crystal	symmetry	system	functional	remark	result
SnGe	F-43m	Sb substituting for Sn, 1 in 16	PBE+D3(BJ)	doubtful	density of states within about 0.4 eV of the Fermi energy 0.135 states/eV per atom
GeSi4C4Sn	P3m1	neutral C-on-Si antisite (site 2 of 4), 30-atom cell	DFT-PBE	-	density of states within about 0.4 eV of the Fermi energy 0.159 states/eV per atom
orthorhombic VTaO4	#22	-	SCAN	-	density of states within about 0.4 eV of the Fermi energy 0.194 states/eV per atom; spin polarization ratio near the Fermi energy 95.77 %; largest local magnetic moment (spin contribution) 1.860 Bohr magnetons
SnO (tin(II) oxide)	-	F dopant on an O site (FO) in a sheet, 12.5% F	DFT-PBE	-	density of states within about 0.4 eV of the Fermi energy 0.262 states/eV per atom
trigonal Ta2Nb4C3N3	#156	-	DFT-PBE	-	density of states within about 0.4 eV of the Fermi energy 0.392 states/eV per atom
orthorhombic ZrV2Si6	#21	-	DFT-PBE	-	density of states within about 0.4 eV of the Fermi energy 0.367 states/eV per atom
tetragonal CuBiOTe	#129	P dopant on a Te site (PTe), 1 in 8	DFT-PBE	-	density of states within about 0.4 eV of the Fermi energy 0.180 states/eV per atom
Ga2AsBi	R3m	-	DFT (r2SCAN)	-	density of states within about 0.4 eV of the Fermi energy 0.084 states/eV per atom
monoclinic Nb2W3S5Se5	#8	-	DFT (r2SCAN)	-	density of states within about 0.4 eV of the Fermi energy 0.298 states/eV per atom
D019 WIr3	#194	Re dopant on a W site (ReW), 1 in 6	optB88-vdW	-	density of states within about 0.4 eV of the Fermi energy 0.640 states/eV per atom
orthorhombic nickel monogermanide	#62	Fe dopant on a Ni site (FeNi), 25% Fe	AM05	-	density of states within about 0.4 eV of the Fermi energy 0.392 states/eV per atom; spin polarization ratio near the Fermi energy -11.61 %; net spin magnetic moment per cell 0.741 Bohr magnetons; largest local magnetic moment (spin contribution) 0.827 Bohr magnetons
MnP-type palladium monosilicide	-	-	AM05	-	density of states within about 0.4 eV of the Fermi energy 0.259 states/eV per atom